Simulation summary

formula	symmetry	case	functional	remark	bulk modulus [GPa]
Bi6S2Se4Te3	C2/m, monoclinic	-	PET-MAD-S 1.6+D3(BJ) (machine-learned potential)	-	34
ScPd2Al3	P6/mmm	-	r2SCAN	-	129
AgAlMg2Te4	I-42m, tetragonal	-	MACE-MPA-0 (machine-learned potential)	-	37
Ca2CrO6Ta	C2/m, monoclinic	-	MACE-MPA-0+D3(BJ) (machine-learned potential)	-	176
Fr4ZnP2	R-3m	on the lattice of Fr4CdP2	PET-MAD-S 1.6 (machine-learned potential)	-	16
TaTiP	Pnma	-	PET-OMat-S (machine-learned potential)	-	187
CrS	P63/mmc	-	SevenNet-0 (machine-learned potential)	not the ground state	70
TiZn2Al5	C2/m	-	MACE-MPA-0 (machine-learned potential)	doubtful	89
FrAg2CuTe2	C2/m	on the lattice of FrAg2CuSe2	PBEsol	-	21
AlCrPt	P6_3/mmc, hexagonal	-	MACE-MPA-0 (machine-learned potential)	not the ground state	141
GeMnSc	I4/mmm, tetragonal	-	PBEsol	-	115
FeMnSi2	P4/mmm, tetragonal	-	PET-OMat-S (machine-learned potential)	-	219